Crystal & Symmetry & System & Functional & Result \\
\hline
Fe2TeSeS2 & Pm & - & r2SCAN & crystallographic density D$_{x}$ 6.450 g/cm3; mean NN distance 2.312 Å; average nearest-neighbor distance around Se (CN = 4) 2.417 Å; average nearest-neighbor distance around Te (CN = 4) 2.482 Å \\
Hf$_{2}$Se$_{3}$ & R-3 & S dopant on a Se site (SSe), 8.33% S-doped & PBEsol & N(E) within ~0.4 eV of E$_{F}$ 0.399 states/eV per atom \\
CV$_{3}$Zr$_{3}$ & Fd-3m & Ti dopant on a vanadium site ($\mathrm{Ti_{V}}$) (site 1 of 2), 1 out of 12 & r2SCAN+D3(BJ) & N(E) within ~0.4 eV of E$_{F}$ 1.225 states/eV per atom \\
Ta2VO6 & C2/m & (010) surface, 5.6 Å film & HSE06 & surface energy σ 1.14 J/m² \\
Bi$_{3}$Sb$_{2}$Se & C2/m & - & r2SCAN & unit cell dimension a 7.733 Å; b-axis length 13.02 Å; lattice constant c 4.518 Å; crystallographic density D$_{x}$ 8.502 g/cm3; mean NN distance 3.121 Å; average nearest-neighbor distance around Se (CN = 6) 3.130 Å \\
FeCo2InN & #123 & - & PBEsol & unit cell dimension a 3.796 Å; lattice constant c 3.808 Å \\
RhIn2 & Fm-3m & (111) surface, 7.2 Å film & r2SCAN+SOC & N(E) within ~0.2 eV of E$_{F}$ 0.614 states/eV per atom \\
PdSiTi (10-10) & P-62m & 3.7 Å thick film & PBEsol & N(E) within ~0.2 eV of E$_{F}$ 1.288 states/eV per atom \\